NbAlC (space group P4/nmm), (110) surface, 4.4 Å film by r²SCAN → surface energy 1.33 J/m²
AgCa2Ge4Pt3 (space group P-4m2) by GGA-PBEsol → density of states within about 0.4 eV of the Fermi level 0.447 states/eV per atom
AgF4La (space group P4/mmm) by GGA-PBEsol → bulk modulus 74 GPa
Pd9YZr2 (space group P4/mmm), neutral Zr on the Pd site (site 1 of 4), vs. pure elements, 24 atoms/cell by PET-MAD-S 1.6 (machine-learned potential) → formation energy 2.87 eV
CSi4 (space group I4_1/amd), Ge replacing Si (next to 2 C), substituted fraction x = 1/40 by r2SCAN+SOC (remark: doubtful: it includes the strain energy of another functional's geometry) → substitution energy 0.42 eV
InGaAlSb3 (space group P3m1), Si substituting for Al (site 2 of 2), 25% Si by GGA-PBEsol (remark: doubtful) → net spin moment of the cell 0.119 μB, largest spin moment on one atom 0.040 μB
K4NbO12Ta3 (space group Im-3m), neutral native O interstitial, vs. pure elements, 40 atoms/cell by HSE06 (remark: doubtful: it includes the strain energy of another functional's geometry) → formation energy 2.12 eV
CsNaPo (space group P4/nmm) by LDA → formation energy -1.02 eV per atom